First-principles data

When the band of the Si-O stretch of OH bonded to Si (mixed with the bend of OH bonded to Si; motion of the slab's own bonds; 5 modes per cell) at the reacting site before the step O-H* + Ir(EtCp)(cod) → O-Ir(cod)* + EtCpH (cod = 1,5-cyclooctadiene) on α-cristobalite SiO2(101) with 4.9 single silanols per nm² (1.6 nm² cell) is calculated with rev-vdW-DF2 (remark: not checked against measurements), the IIR per cell (E ⊥ surface) is 320 km/mol.
We ran r2SCAN+rVV10 on the band of the Si-H stretch of SiH bonded to three Si (mixed with the antisymmetric Ge-H stretch of GeH3 bonded to Ge; 2 modes per cell) at the reacting site after the step Ge2H6(g) → GeH3* + GeH3* (at two bonded surface atoms (bare Ge and bare Ge)) on otherwise H-passivated (110) surface of Si (cell covering 1.3 square nanometres) (remark: not checked against measurements; the product may have lower forms) and found that its IIR per cell (E ⊥ surface) is 5.5 km/mol.